Computed values

Al3Ta2Hf4C3 (C2/c)
functional: DFT (LDA)
density of states within about 0.4 eV of the Fermi level: 0.335 states/eV per atom

Al2WTa5C4 (P-3m1), neutral Ta on the Al site, supercell size: 48 atoms
functional: DFT-PBEsol
density of states within about 0.4 eV of the Fermi level: 0.335 states/eV per atom

NbMoS2Se2 (P-6m2), neutral Se vacancy, 24-atom cell
functional: r²SCAN+rVV10
remark: doubtful: the cells may differ in a second way, such as a distortion that only some of them made, so their differences needn't come from the stated change
density of states within about 0.4 eV of the Fermi level: 0.456 states/eV per atom

BaPdSbO6 (P312), neutral Pd interstitial, 27-atom cell
functional: BLYP
density of states within about 0.4 eV of the Fermi level: 0.109 states/eV per atom

AlCuCoRu (F-43m), Ag dopant on a Ru site, substitution level 1/8
functional: AM05
density of states within about 0.4 eV of the Fermi level: 1.082 states/eV per atom
spin polarisation near the Fermi level: -37.40 %
net spin moment of the cell: 10.85 μB
largest spin moment on one atom: 0.995 μB

Al2Cr3TaC2 (P3m1), neutral vacancy on the C sublattice (next to 3 Cr and 3 Ta), supercell size: 32 atoms
functional: hybrid DFT (HSE06)
density of states within about 0.4 eV of the Fermi level: 0.334 states/eV per atom

MoHfAs (P31m), neutral H at an interstitial site, supercell size: 27 atoms
functional: r²SCAN+D3(BJ)
density of states within about 0.4 eV of the Fermi level: 0.315 states/eV per atom

Ti5C4O (R-3m)
functional: r²SCAN+rVV10
density of states within about 0.4 eV of the Fermi level: 0.362 states/eV per atom

Co6LiGe6 (P-31m), Sb dopant on a Ge site (site 3 of 3), substitution level 1/18
functional: DFT (r2SCAN)
density of states within about 0.4 eV of the Fermi level: 0.616 states/eV per atom

LaRu2Ga2B (P4/mmm), Sn substituting for Ga, 1 in 8
functional: HISS
density of states within about 0.4 eV of the Fermi level: 0.214 states/eV per atom

Zr4Hf3CN6 (P1), neutral vacancy on the Zr sublattice (site 2 of 4), supercell size: 28 atoms
functional: HSE12s+SOC
density of states within about 0.4 eV of the Fermi level: 0.218 states/eV per atom

GaMg2AuCa (Fmm2)
functional: WC
density of states within about 0.4 eV of the Fermi level: 0.545 states/eV per atom

IrMo3 (Pm-3n), Ce dopant on a Mo site, substitution level 1/24
functional: hybrid DFT (HSE06)
density of states within about 0.4 eV of the Fermi level: 0.832 states/eV per atom

B1 TaC, Ru dopant on a Ta site, substitution level 1/16
functional: HSEsol
density of states within about 0.4 eV of the Fermi level: 0.257 states/eV per atom

AlZn2Au2 (P2/c), neutral vacancy on the Zn sublattice (12-fold site), supercell size: 30 atoms
functional: DFT-PBEsol
density of states within about 0.4 eV of the Fermi level: 0.315 states/eV per atom

Mo3Zn2O8 (P6_3mc), W dopant on a Mo site, substitution level 1/6
functional: DFT (r2SCAN)
remark: doubtful: this method may have relaxed the cell to another structure than the given one
density of states within about 0.4 eV of the Fermi level: 0.057 states/eV per atom

TaW2Mo4 (I4mm), neutral W-on-Ta antisite, 35-atom cell
functional: DFT-PBEsol
density of states within about 0.4 eV of the Fermi level: 0.495 states/eV per atom

Y2PtCu4Ga3 (P-4m2), La substituting for Y, 1 in 8
functional: BEEF-vdW
density of states within about 0.4 eV of the Fermi level: 0.538 states/eV per atom

V3C2Si (P6_3/mmc)
functional: MS-B86bl
density of states within about 0.4 eV of the Fermi level: 0.669 states/eV per atom

In4AuPd15 (P4/mmm), neutral In on the Pd site (site 1 of 6), supercell size: 40 atoms
functional: DFT (r2SCAN)
remark: doubtful
density of states within about 0.4 eV of the Fermi level: 0.657 states/eV per atom

CsNpAgS3 (Cmcm)
functional: DFT-PBEsol
density of states within about 0.4 eV of the Fermi level: 0.996 states/eV per atom
spin polarisation near the Fermi level: 100 %
largest spin moment on one atom: 2.976 μB

SnRhIrHf (I-4m2)
functional: optB88-vdW
remark: doubtful: the average over energy may be far from the value at the Fermi level itself, and can even change the other way
density of states within about 0.4 eV of the Fermi level: 0.508 states/eV per atom

Mo3TiSi2C6 (P3m1), B dopant on a C site (site 5 of 6), substitution level 1/24
functional: hybrid DFT (HSE06)
remark: doubtful: the cells may differ in a second way, such as a distortion that only some of them made, so their differences needn't come from the stated change
density of states within about 0.4 eV of the Fermi level: 0.283 states/eV per atom

Zr2Ni12Si7 (P-3), Sb substituting for Si (6-fold site), 1 in 14
functional: r²SCAN+SOC
density of states within about 0.4 eV of the Fermi level: 0.516 states/eV per atom

Ni2Ir (I4/mmm), Cu dopant on a Ni site, substitution level 1/18
functional: DFT-PBEsol
density of states within about 0.4 eV of the Fermi level: 1.640 states/eV per atom

HfPd3Co3Ge4 (Pm)
functional: AM05
density of states within about 0.4 eV of the Fermi level: 0.589 states/eV per atom

AlNi5Se2, freestanding sheet
functional: DFT (r2SCAN)
density of states within about 0.4 eV of the Fermi level: 0.484 states/eV per atom

TiCu2Al (Fm-3m), Ge substituting for Al, 1 in 8
functional: mBEEF
density of states within about 0.4 eV of the Fermi level: 0.427 states/eV per atom

enargite-type Cu3SbS4, Pb dopant on a Sb site, substitution level 1/4
functional: optB88-vdW
density of states within about 0.4 eV of the Fermi level: 0.350 states/eV per atom

HfFeIrGa (F-43m), Co substituting for Ir, 1 in 8
functional: DFT-PBEsol
density of states within about 0.4 eV of the Fermi level: 0.310 states/eV per atom

Sc2Mo2B3 (P-1)
functional: optB86b-vdW
density of states within about 0.4 eV of the Fermi level: 0.502 states/eV per atom

IrScBa2O6 (Fm-3m), S dopant on an O site, substitution level 1/18
functional: DFT-PBEsol
remark: doubtful: the cell isn't fully relaxed
density of states within about 0.4 eV of the Fermi level: 0.458 states/eV per atom
spin polarisation near the Fermi level: -11.92 %
net spin moment of the cell: 2.332 μB
largest spin moment on one atom: 0.690 μB